Computed values

compound & theory & zero-point shift of the gap, with r2SCAN's phonons [meV] & shift of the gap at 300 K from the static crystal's, with r2SCAN's phonons [meV] & change of the gap with temperature near 300 K, with r2SCAN's phonons [meV/K] \\
\hline
zinc-blende LiF & r²SCAN's harmonic phonons, and in part a learned potential's expansion of a structure that it relaxed and DFT didn't & -1111 & -1404 & -1.703 \\
zinc-blende BeO & r²SCAN's harmonic phonons, and in part a learned potential's expansion of a structure that it relaxed and DFT didn't & -730 & -761 & -0.291 \\
pyrochlore In$_{2}$Ge$_{2}$O$_{7}$ & r²SCAN's harmonic phonons, and in part a learned potential's expansion of a structure that it relaxed and DFT didn't & -530 & -685 & -0.909 \\